| compound | space group | system | functional | remark | result |
|---|---|---|---|---|---|
| CaRuB | P4/nmm | - | r2SCAN+rVV10 | - | ΔE_f -0.32 eV per atom |
| Bi11SnF36 | C2 | (10-1)-oriented surface | DFT-r2SCAN | perhaps lowered by a distortion | γ_surf 0.57 J/m^2 |
| CaLu2O4 | Pnma | - | DFT-HSE06 | - | calculated VBM–CBM gap 5.35 eV |
| Fe5Cr(PO4)6 | P1 | - | r2SCAN+U | - | magnetic moment 0.00 Bohr magnetons per atom |
| Al2S3 (aluminium sulfide) | Cc | (010)-oriented surface | DFT-r2SCAN | - | γ_surf 0.53 J/m^2 |
| Ca2PtO4 | Pbam | - | DFT-r2SCAN | - | cell volume per atom 12.5 Å³/atom |
| Hg2GeTe4 | I-4 | (001) surface | r2SCAN+rVV10 | - | γ_surf 0.33 J/m^2 |
| Hf3ZrO | Cm | (201)-oriented surface | r2SCAN+rVV10 | - | γ_surf 2.29 J/m^2 |
| Ti3IrO | Cmcm | - | DFT-r2SCAN | - | ΔE_f -1.61 eV per atom |
| Pr2MnN3 | Immm | - | r2SCAN+rVV10 | - | compression modulus 161 GPa |
| Y2W3Ge4 | Pnma | - | DFT-r2SCAN | - | ΔE_f -0.37 eV per atom |
| BaTb2MgO5 | Pnma | - | r2SCAN, at 300 K with vibrations | - | equilibrium volume at 300 K (r2SCAN + phonons) 14.14 Å³/atom |
| Tb4GaS3 | Pm-3m | - | DFT-r2SCAN | 4f levels left out | calculated VBM–CBM gap 0.00 eV |
| Ba8Cu8O19 | P1 | - | DFT-r2SCAN | - | compression modulus 91 GPa |
| Mg2Au3 | I4/mmm | - | DFT-r2SCAN | - | density 12.14 g/cm³; formation energy with respect to competing phases -4 meV atom⁻¹; crystal binding energy relative to isolated atoms 3.27 eV per atom; electronic density of states at the Fermi level N(E_F) 0.25 per eV per atom |
| Y5HfRh6 | Immm | (001)-oriented surface | DFT-r2SCAN | - | electron work function 3.47 eV |
| CsCdP | P6_3/mmc | - | DFT-r2SCAN | - | density 4.68 g/cm³; formation energy with respect to competing phases 11 meV atom⁻¹; crystal binding energy relative to isolated atoms 2.18 eV per atom |
| ZrGe | Pnma | - | DFT-r2SCAN | - | magnetic moment 0.00 Bohr magnetons per atom |
| L12 Ni3In | - | - | DFT-PBEsol | - | cell volume per atom 12.5 Å³/atom |
| FeCo4Ni4 | I4/mmm | (301)-oriented surface | DFT-r2SCAN | - | electron work function 4.94 eV |
| MnHfF6 | Fm-3m | - | r2SCAN+U | - | ΔE_f -3.67 eV per atom |
| MAX-phase Ti2GaC | - | (10-10)-oriented surface | DFT-r2SCAN | - | electron work function 3.95 eV |
| Sc2NiIn2Sn4 | Cmmm | - | r2SCAN+rVV10 | - | density 7.20 g/cm³; formation energy with respect to competing phases 13 meV atom⁻¹; crystal binding energy relative to isolated atoms 4.02 eV per atom; electronic density of states at the Fermi level N(E_F) 0.43 per eV per atom |
| MgSiTeO6 | P-31c | (0001)-oriented surface | DFT-r2SCAN | - | γ_surf 1.03 J/m^2 |